- adsorbed indium cluster of 3 atoms on single-layer MoS$_{2}$, unreacted with the surface: r²SCAN+rVV10 (remark: this method missed its lab check; the heaped form may be barely stable, or a saddle) energy of the heaped or upright form less the flat-lying form 0.51 eV